| crystal | symmetry | theory | mean electron mass [electron masses] |
|---|---|---|---|
| YAlO3 | Imma | GLLB-SC | 0.81 |